Calculated properties

Formula, Space group, Functional, Result
Na3GdMn3O3(AsO4)3, P63/m, r²SCAN+U, minimum As–O interatomic distance 1.66 Å; minimum Mn–O interatomic distance 1.89 Å; minimum Na–O interatomic distance 2.28 Å; minimum Gd–O interatomic distance 2.49 Å
monoclinic Nb₂VC₂, "C2/m, monoclinic", DFT (r2SCAN), minimum V–C interatomic distance 1.98 Å; minimum Nb–C interatomic distance 2.13 Å
triclinic Cs₄H₄Te₂O₁₀·10H₂O, "P1̄, triclinic", DFT (r2SCAN), minimum H–O interatomic distance 0.97 Å; minimum Te–O interatomic distance 1.86 Å; minimum Cs–O interatomic distance 2.95 Å
monoclinic C₄H₁₂N₁₂Na₂O₆, "C2/m, monoclinic", r²SCAN+rVV10, minimum O–H interatomic distance 0.97 Å; minimum N–N interatomic distance 1.30 Å; minimum C–N interatomic distance 1.34 Å; minimum Na–O interatomic distance 2.36 Å
monoclinic ZnRu₂(NH₃)₆Br₇, "P2₁/m, monoclinic", r²SCAN+rVV10, minimum N–H interatomic distance 1.02 Å; minimum Ru–N interatomic distance 2.09 Å; minimum Zn–Br interatomic distance 2.39 Å; minimum Ru–Br interatomic distance 2.54 Å
orthorhombic Ti₄AlN₂, "Cmcm, orthorhombic", DFT (r2SCAN), minimum Ti–N interatomic distance 2.07 Å; minimum Ti–Al interatomic distance 2.59 Å
Ba8As4OF2, I4/mmm, r²SCAN+rVV10, minimum Ba–O interatomic distance 2.54 Å; minimum Ba–F interatomic distance 2.58 Å; minimum Ba–As interatomic distance 3.25 Å
monoclinic KTl₂YF₆, "P2₁/c, monoclinic", DFT (r2SCAN), minimum Y–F interatomic distance 2.18 Å; minimum K–F interatomic distance 2.61 Å; minimum Tl–F interatomic distance 2.72 Å